First-principles data

HSE run on rutile O2Sn, P incorporated on the O sublattice, 3.12% P doping finished: calculated maximum gap around the Fermi energy = 1.678 eV, calculated occupied-unoccupied gap = 1.678 eV, total spin magnetic moment of the cell = 1 μB, largest on-site spin moment = 0.536 μB; vs lab value: O2Sn (P42/mnm): band gap 3.7 eV (n-type)
r²SCAN run on Cr2MnO8Te in No. 65 (remark: not the ground state) finished: formation energy = -1.87 eV atom⁻¹
r²SCAN run on La2PdAl2 in C2/m finished: atomic volume = 24.2 A^3/atom
r²SCAN run on BaPt4Ge12 in Im-3, Cu substituting for Pt, 1 in 8 finished: density of electronic states g(E) within roughly 0.4 eV on either side of the Fermi level = 0.463 states/eV per atom
SG4 run on CdMg3S8Zn4 in No. 156, neutral antisite Cd on the Zn sublattice (site 4 of 4), relative to the pure elements, supercell of 64 atoms (remark: doubtful: it includes the strain energy of another functional's geometry) finished: defect formation enthalpy ΔHf = 0.30 eV
PET-OMat-S (machine-learned potential) run on Ga6Hf3Ir2Zr in No. 160 finished: vt (polycrystal) = 2.406 km s⁻¹, Debye temperature derived from elastic moduli = 311.9 K
r2SCAN+rVV10 run on Sn3O4 in P21/c, Ir substituting for Sn (6-fold site), 1 in 12 finished: total spin magnetic moment of the cell = 1 μB, largest on-site spin moment = 0.554 μB
r²SCAN run on Ba2MnO6Po(110) in No. 225, 5.8-Å-thick slab (remark: not the ground state) finished: surface energy σ = 0.92 J m-2
r2SCAN+rVV10 run on chalcopyrite CuGaS2 in I-42d, Pt substituting for Ga, 1 in 8 (remark: doubtful: the moment doesn't fit the electron count, so bands are partly filled on this k-mesh) finished: total spin magnetic moment of the cell = 1.593 μB, largest on-site spin moment = 0.485 μB
HSE06+D3(BJ) run on PdSe6I2, Bi substituting for Se (site 2 of 3) in a sheet, 1 in 24 (remark: doubtful: a missing or small moment may come from starting with too little spin, or none) finished: electron work function = 4.84 eV
vdW-DF3-opt1 run on Al4CoGe2Sc2 in No. 139, Si incorporated on the Ge sublattice, 1 out of 8 finished: density of electronic states g(E) within roughly 0.4 eV on either side of the Fermi level = 0.316 states/eV per atom
r²SCAN run on CaLaZn(110) in No. 107, 12.7-Å-thick slab finished: calculated VBM–CBM gap = 0.00 eV
TASK run on GdBiO4 in C2/c, Sb substituting for Bi, 1 in 4 finished: total spin magnetic moment of the cell = 28 μB, largest on-site spin moment = 6.748 μB
r2SCAN+D3(BJ) run on YAlGeO5 in Pbam, F substituting for O (next to 2 Ge), 1 in 20 finished: total spin magnetic moment of the cell = 1 μB, largest on-site spin moment = 0.124 μB
HSE run on Co2Lu2Mg3Y2 in No. 10 finished: formation energy = -0.03 eV atom⁻¹
PET-OMat-S (machine-learned potential) run on Ga8As5Sb3 in Pmm2, neutral As-on-Ga antisite (site 1 of 6), 32-atom cell, from the pure elements finished: defect formation enthalpy ΔHf = 1.42 eV